According to r²SCAN, ScMo₂Si₂ (No. 127) has a volumetric mass density of 6.382 g/cm³, an average nearest-neighbor distance of 2.554 angstrom, a unit-cell edge length a of 6.804 angstrom, a c-axis lattice parameter of 3.294 angstrom and an average nearest-neighbor distance at the 6-coordinate Mo site of 2.589 angstrom.

According to r²SCAN, Sc₂Au₂ZnCu (No. 139) has a volumetric mass density of 9.952 g/cm³, an average nearest-neighbor distance of 2.796 angstrom, a unit-cell edge length a of 4.870 angstrom, a c-axis lattice parameter of 17.24 angstrom and an average nearest-neighbor distance at the 10-coordinate Zn site of 2.814 angstrom.

At the rVV10 level, PtGe₃Se₄Te₄ (No. 8) shows a volumetric mass density of 6.604 g/cm³, an average nearest-neighbor distance of 2.672 angstrom, a unit-cell edge length a of 11.37 angstrom, a b-axis length of 7.940 angstrom, a c-axis lattice parameter of 8.798 angstrom and an angle between the a and c axes of the conventional cell of 128.3 °.

According to r²SCAN, SnPbTi₂O₆ (No. 107) has a volumetric mass density of 6.470 g/cm³, an average nearest-neighbor distance of 1.970 angstrom, a unit-cell edge length a of 5.416 angstrom, a c-axis lattice parameter of 9.060 angstrom, a Pb–neighbour distance averaged over the 8 closest atoms of 2.651 angstrom and a Sn–neighbour distance averaged over the 8 closest atoms of 2.592 angstrom.

At the r²SCAN level, magnesium methanide (No. 225) (biaxially strained by +0.75% in the (110) plane) shows a volumetric mass density of 2.496 g/cm³, an average nearest-neighbor distance of 2.348 angstrom, a smallest first-neighbour distance of magnesium of 2.348 angstrom, a largest Mg–ligand distance in the first coordination shell of 2.366 angstrom and a strain along the (110) plane normal of -0.301 %. When unstrained Mg2C (cubic, Fm-3m) is measured, the density is 2.503 g/cm³.

At the r²SCAN level, Mg2PdIn (P4/mmm) shows a volumetric mass density of 6.047 g/cm³, an average nearest-neighbor distance of 2.912 angstrom, a unit-cell edge length a of 4.421 angstrom, a c-axis lattice parameter of 3.792 angstrom and an average nearest-neighbor distance at the 14-coordinate Pd site of 3.099 angstrom.

According to r²SCAN, lithium aluminum diselenide (No. 166) has a volumetric mass density of 4.264 g/cm³, an average nearest-neighbor distance of 2.611 angstrom, a unit-cell edge length a of 3.685 angstrom, a c-axis lattice parameter of 19.06 angstrom and an average nearest-neighbor distance at the 6-coordinate Li site of 2.751 angstrom.

At the r²SCAN level, AgPbBi (No. 12) shows a volumetric mass density of 10.10 g/cm³, an average nearest-neighbor distance of 3.005 angstrom, a unit-cell edge length a of 8.576 angstrom, a b-axis length of 4.944 angstrom, a c-axis lattice parameter of 8.604 angstrom and an angle between the a and c axes of the conventional cell of 109.1 °.

At the r²SCAN level, HfZr₂S₆ (No. 12) shows a volumetric mass density of 4.441 g/cm³, an average nearest-neighbor distance of 2.535 angstrom, a unit-cell edge length a of 18.81 angstrom, a b-axis length of 3.704 angstrom, a c-axis lattice parameter of 5.940 angstrom and an angle between the a and c axes of the conventional cell of 90.56 °.

According to r²SCAN, Pb3SnSe3S (Cm) has a volumetric mass density of 7.378 g/cm³, an average nearest-neighbor distance of 2.941 angstrom, a unit-cell edge length a of 14.33 angstrom, a b-axis length of 4.303 angstrom, a c-axis lattice parameter of 7.495 angstrom and an angle between the a and c axes of the conventional cell of 100.5 °.

At the r²SCAN level, CaAuAl₆ (No. 123) shows a volumetric mass density of 4.192 g/cm³, an average nearest-neighbor distance of 2.679 angstrom, a unit-cell edge length a of 4.250 angstrom, a c-axis lattice parameter of 8.750 angstrom and an average nearest-neighbor distance at the 8-coordinate Au site of 2.607 angstrom.

According to PBEsol, Mn₃Pd (No. 221) has a volumetric mass density of 9.847 g/cm³, an average nearest-neighbor distance of 2.529 angstrom, a unit-cell edge length a of 3.576 angstrom and an average nearest-neighbor distance at the 12-coordinate Pd site of 2.529 angstrom.

According to r2SCAN+rVV10, CaMgTl₂I₆ (No. 6) has a volumetric mass density of 5.276 g/cm³, an average nearest-neighbor distance of 3.056 angstrom, a unit-cell edge length a of 9.047 angstrom, a b-axis length of 4.453 angstrom, a c-axis lattice parameter of 9.717 angstrom and an angle between the a and c axes of the conventional cell of 96.99 °.

At the r²SCAN level, GeS2 (I4/mcm) shows a volumetric mass density of 3.904 g/cm³, an average nearest-neighbor distance of 2.334 angstrom, a unit-cell edge length a of 5.837 angstrom, a c-axis lattice parameter of 6.829 angstrom and an average nearest-neighbor distance at the 8-coordinate Ge site of 2.870 angstrom. Experimentally, GeS2 (orthorhombic, Fdd2) has a density of 3.01 g/cm³ (298 K).

At the r²SCAN level, Ta₂MoN₃ (No. 155) shows a volumetric mass density of 13.12 g/cm³, an average nearest-neighbor distance of 2.201 angstrom, a unit-cell edge length a of 5.058 angstrom, a c-axis lattice parameter of 8.567 angstrom, a Mo–neighbour distance averaged over the 6 closest atoms of 2.218 angstrom and a Ta–neighbour distance averaged over the 6 closest atoms of 2.205 angstrom.

According to r²SCAN, Ba₂ZrPbO₆ (No. 225) has a volumetric mass density of 7.281 g/cm³, an average nearest-neighbor distance of 2.274 angstrom, a unit-cell edge length a of 8.483 angstrom, a Zr–neighbour distance averaged over the 6 closest atoms of 2.084 angstrom and a Pb–neighbour distance averaged over the 6 closest atoms of 2.158 angstrom.

At the r²SCAN level, Zr₃N (No. 182) shows a volumetric mass density of 6.522 g/cm³, an average nearest-neighbor distance of 2.267 angstrom, a unit-cell edge length a of 5.665 angstrom, a c-axis lattice parameter of 5.271 angstrom and a Zr–neighbour distance averaged over the 2 closest atoms of 2.267 angstrom.

At the r²SCAN level, BaSr₅Mg₂Ag₄ (No. 139) shows a volumetric mass density of 4.468 g/cm³, an average nearest-neighbor distance of 3.422 angstrom, a unit-cell edge length a of 5.634 angstrom, a c-axis lattice parameter of 24.72 angstrom, a Ba–neighbour distance averaged over the 13 closest atoms of 3.676 angstrom and a Sr–neighbour distance averaged over the 13 closest atoms of 3.673 angstrom.

According to PBEsol, SrFeMnSi₂ (No. 119) has a volumetric mass density of 5.122 g/cm³, an average nearest-neighbor distance of 2.478 angstrom and a Mn–neighbour distance averaged over the 4 closest atoms of 2.313 angstrom.

According to r²SCAN, bcc molybdenum (-1% strain applied along the [110] axis) has a volumetric mass density of 10.24 g/cm³, an average nearest-neighbor distance of 2.711 angstrom, a smallest first-neighbour distance of molybdenum of 2.711 angstrom, a largest Mo–ligand distance in the first coordination shell of 2.737 angstrom and an avg. transverse strain εT of 0.310 %. Experiment gives unstrained Mo (bcc, Im-3m) a density of 10300 kg/m³.

According to HSE06, Cs₂Zn₂AsP (No. 12) has a volumetric mass density of 4.637 g/cm³, an average nearest-neighbor distance of 2.860 angstrom, a unit-cell edge length a of 24.60 angstrom, a b-axis length of 4.204 angstrom, a c-axis lattice parameter of 7.287 angstrom and an angle between the a and c axes of the conventional cell of 107.2 °.

At the HSE06 level, ordered Hg₀.₂₅Mg₀.₇₅Se (No. 215) shows a volumetric mass density of 4.516 g/cm³, an average nearest-neighbor distance of 2.590 angstrom, a unit-cell edge length a of 6.007 angstrom and an average nearest-neighbor distance at the 4-coordinate Mg site of 2.578 angstrom.

At the PBEsol level, dicesium oxide (No. 136) shows a volumetric mass density of 4.514 g/cm³, an average nearest-neighbor distance of 2.807 angstrom, a unit-cell edge length a of 6.957 angstrom, a c-axis lattice parameter of 4.285 angstrom and an average nearest-neighbor distance at the 3-coordinate Cs site of 2.906 angstrom. As measured, Cs2O (R-3m) has a density of 4.65 g/cm³.

At the r²SCAN level, ordered Sn₀.₅Si₂.₅N₄ (No. 6) shows a volumetric mass density of 3.896 g/cm³, an average nearest-neighbor distance of 1.748 angstrom, a unit-cell edge length a of 7.718 angstrom, a b-axis length of 2.985 angstrom, a c-axis lattice parameter of 7.854 angstrom and an angle between the a and c axes of the conventional cell of 119.0 °.

At the r²SCAN level, AgPdIn₂Bi₂ (No. 22) shows a volumetric mass density of 10.10 g/cm³, an average nearest-neighbor distance of 2.965 angstrom, a unit-cell edge length a of 5.798 angstrom, a b-axis length of 9.862 angstrom, a c-axis lattice parameter of 9.913 angstrom and an average nearest-neighbor distance at the 10-coordinate Pd site of 2.978 angstrom.

According to r²SCAN, Na₄Ca₄AsP₃ (No. 215) has a volumetric mass density of 2.220 g/cm³, an average nearest-neighbor distance of 2.937 angstrom, a unit-cell edge length a of 6.799 angstrom, a P–neighbour distance averaged over the 8 closest atoms of 2.937 angstrom and an As–neighbour distance averaged over the 8 closest atoms of 2.963 angstrom.

At the r²SCAN level, Ta₂CO (No. 156) shows a volumetric mass density of 11.91 g/cm³, an average nearest-neighbor distance of 2.011 angstrom, a unit-cell edge length a of 3.217 angstrom, a c-axis lattice parameter of 6.067 angstrom and an average nearest-neighbor distance at the 4-coordinate O site of 2.196 angstrom.

According to r²SCAN, La₅Si (No. 65) has a volumetric mass density of 6.315 g/cm³, an average nearest-neighbor distance of 3.411 angstrom, a unit-cell edge length a of 4.877 angstrom, a c-axis lattice parameter of 4.850 angstrom and an average nearest-neighbor distance at the 12-coordinate Si site of 3.444 angstrom.

At the r²SCAN level, Co₂Pt₂IrAl (No. 99) shows a volumetric mass density of 15.00 g/cm³, an average nearest-neighbor distance of 2.564 angstrom, a unit-cell edge length a of 2.784 angstrom, a c-axis lattice parameter of 10.39 angstrom and an average nearest-neighbor distance at the 12-coordinate Ir site of 2.709 angstrom.

At the r²SCAN level, InGaAlAs₃ (No. 186) shows a volumetric mass density of 4.898 g/cm³, an average nearest-neighbor distance of 2.487 angstrom, a unit-cell edge length a of 4.100 angstrom, a c-axis lattice parameter of 20.32 angstrom and an average nearest-neighbor distance at the 4-coordinate As site of 2.522 angstrom.

According to r²SCAN, SnSe3 (P4/mmm) has a volumetric mass density of 6.012 g/cm³, an average nearest-neighbor distance of 2.876 angstrom, a unit-cell edge length a of 4.068 angstrom, a c-axis lattice parameter of 5.937 angstrom and an average nearest-neighbor distance at the 6-coordinate Se site of 2.907 angstrom.

At the HSE06 level, Cd2HgZnTe2SeS (Pmm2) shows a volumetric mass density of 6.028 g/cm³, an average nearest-neighbor distance of 2.596 angstrom, a unit-cell edge length a of 4.339 angstrom, a b-axis length of 8.816 angstrom, a c-axis lattice parameter of 6.172 angstrom and a Se–neighbour distance averaged over the 4 closest atoms of 2.683 angstrom.